DFT results

Calculations on a substrate-free ZrO2 film with a thickness of 8 cation layers, cut parallel to the (011) plane of the polar Pca21 crystal (polar axis along c, 1×2 supercell, 1 O²⁻ transferred from the negative to the positive surface per 76 Å²) with r2SCAN+rVV10 (remark: not checked against measurements) yield an average M–O_2c bond length on the negative polar face of 2.03 Å, an average net Bader charge of O with 2 cation neighbors at the P− surface of -1.27 e, an average M–O_3c bond length on the negative polar face of 2.13 Å and an average net Bader charge of O with 3 cation neighbors at the P− surface of -1.32 e.
Calculations on a free-standing (101) film of 5 cation layers cut from tetragonal (P42/nmc) Hf0.5Zr0.5O2 (indexed on a 3.6 × 3.6 × 5.2 Å cell, Hf and Zr in alternate planes, at +3% biaxial strain, bare) with r2SCAN+rVV10 (remark: not checked against measurements; it may have no barrier to the lower form; only metastable) yield an average M–O_2c bond length on the positive polar face of 2.03 Å, an average Bader charge of O_2c on the P+ surface of -1.28 e, an average M–O_3c bond length on the positive polar face of 2.18 Å, an average Bader charge of O_3c on the P+ surface of -1.34 e, an average M–O_4c bond length on the positive polar face of 2.23 Å and an average Bader charge of O_4c on the P+ surface of -1.34 e.
With r2SCAN+rVV10, we obtain for an unsupported 5-cation-layer HfO2 (010) slab cleaved from the centrosymmetric orthorhombic Pbcn phase (clean slab, indexed to a 4.9 × 5.7 × 5.2 Å bulk cell) (remark: not checked against measurements) a mean cation–O bond length for 2-coordinate O at the surface of 2.01 Å, a mean Bader charge qB of μ_2-O at the surface of -1.28 e, a mean cation–O bond length for 3-coordinate O at the surface of 2.07 Å and a mean Bader charge qB of μ_3-O at the surface of -1.31 e.